DFT results

Si3N4(0001) (β phase, NH2: 6.0 nm⁻², NH: 6.0 nm⁻²), surface N atom (bonded to H and Si, and to Hf of the adsorbate; level with the adsorbate-free surface's top heavy atom) beside the adsorbed product of the step N-H* + N-Hf(NH2)3* → (N)2Hf(NH2)2* + NH3 (earlier: HfCl4 binds at N-H and loses Cl as HCl, then NH3 replaces the grafted group's Cl with NH2, releasing HCl (three times)), θ = 0.67 nm⁻² by r²SCAN ΔSCF on r²SCAN+rVV10 geometries (remark: its lab check passed, but had no case like this; the product may have lower forms) => binding energy Eb of the nitrogen 1s level with respect to the vacuum level of the surface without adsorbates (calibrated to one measured line) 400.66 eV, N 1s BE shift from the substrate signal 0.24 eV, N 1s CLS in the initial-state approximation, relative to the substrate peak 0.03 eV, relaxation contribution to the N 1s chemical shift with respect to the substrate peak 0.21 eV
the aqueous cleavage of the Nb-N bond of NbO(OH)2-NHNbO(OH)2 (a cluster model of the oxidised surface of a nitride of Nb) by OH⁻, 3 further explicit waters, etchant at 1 mol/L, hydrolysis by ωB97M-V/SMD//B3LYP-D4 (remark: this method missed its lab check; includes the metal's uptake of water; the metal may hold too few waters; forms with a further bridge, which can be much lower, were left out) => electronic energy of the reactant complex relative to the isolated reactants -223.2 kJ mol⁻¹, ZPE-uncorrected electronic energy of the Nb–N scission saddle point relative to the separated-reactant limit -158.9 kJ mol⁻¹, electronic energy of the exit-channel complex relative to the separated-reactant asymptote -250.7 kJ mol⁻¹
the reaction SiH2N(C(CH3)(NCH3))(CH3)* → Me-amd* + SiH2* on Ru/Si-terminated CsCl-type RuSi(110), Me-amd: N,N'-dimethylacetamidinate by r²SCAN+rVV10//rev-vdW-DF2 (remark: the same calculation in rev-vdW-DF2 missed its lab check) => forward activation barrier from the adsorbed reactant 0.68 eV
the reaction Rh(acac)(cod)* → Rh(cod)* + acac* on Rh(111) precovered with 5.7 NH per nm², 1.57 nm² cell, acac: acetylacetonate, cod: 1,5-cyclooctadiene by rev-vdW-DF2 (remark: this method missed its lab check on clean surfaces' barriers) => forward activation barrier from the adsorbed reactant 1.07 eV, transition-state energy relative to the gas-phase reactant -0.22 eV